compound & case & theory & remark & ¹¹⁵In nuclear quadrupole coupling constant (C_Q) [MHz] & asymmetry parameter η of the electric field gradient tensor \\
\hline
InGaZnO$_4$ (amorphous, low density, 5.53 g/cm³) & In atom (with a share of the trapped electrons; neighbours O at 2.06, 2.13, 2.29 and 2.40 Å; nearest metal In at 2.76 Å; 2.03 Å from the defect) at an O vacancy (charge 0; the missing O was bonded to 4 In; nearest metals In at 2.0 Å, In at 2.1 Å, In at 2.5 Å, In at 2.5 Å and Ga at 3.5 Å) & r2SCAN meta-GGA & such values missed their lab check, which had only other elements; a learned potential made the glass; the sign means little, as η is near 1 & 265 & 0.98 \\